Pb2Cd2S3Te [Cm] / GGA-PBEsol / formation energy from the elements: -0.5 eV/atom
cubic Pd$_7$Te [Fm$\bar{3}$m] / r²SCAN / formation energy from the elements: -0.1 eV/atom
tetragonal SnNi$_2$Zr$_2$ [P4$_2$/mnm] / SOGGA (remark: doubtful: it includes the strain energy of another functional's geometry) / formation energy from the elements: -0.7 eV/atom
Sn2PtS2Se4 [Cm] / LDA (remark: doubtful: it includes the strain energy of another functional's geometry) / formation energy from the elements: -0.4 eV/atom
monoclinic Mo$_2$Zr$_2$SiGe [P2$_1$/m] / MACE-MPA-0 (machine-learned potential) / formation energy from the elements: -0.7 eV/atom
orthorhombic In$_8$P$_5$As$_2$Sb [Amm2] / LDA (remark: doubtful: it includes the strain energy of another functional's geometry) / formation energy from the elements: -0.2 eV/atom
rhombohedral Lu$_4$Sr$_2$BaO$_9$ [R3] / HSE / formation energy from the elements: -3.4 eV/atom
NiCuAl [Cmcm] / WC (remark: doubtful: it includes the strain energy of another functional's geometry) / formation energy from the elements: -0.4 eV/atom
hexagonal Pt$_5$Cr [P$\bar{6}$2m] / r²SCAN / formation energy from the elements: -0.1 eV/atom
monoclinic In$_2$AlPdRhPtZr$_3$ [Pm] / GGA-PBEsol / formation energy from the elements: -0.8 eV/atom
monoclinic GaNi$_6$Fe$_5$ [C2/m] / PET-OMat-S (machine-learned potential) / formation energy from the elements: -0.1 eV/atom
monoclinic Sr$_4$Si$_3$GeF$_4$ [Pm] / AM05 (remark: doubtful: it includes the strain energy of another functional's geometry) / formation energy from the elements: -2.1 eV/atom
Ca3Zn2Ge4 [C2/m] / r²SCAN / formation energy from the elements: -0.6 eV/atom
Y2Pd6B [R-3m] / r²SCAN / formation energy from the elements: -0.9 eV/atom
V4InC2Sb [P-6m2] / PET-OMAD-S (machine-learned potential) / formation energy from the elements: -0.4 eV/atom
trigonal PtPdCa$_2$O$_6$ [P312] / LAK / formation energy from the elements: -1.8 eV/atom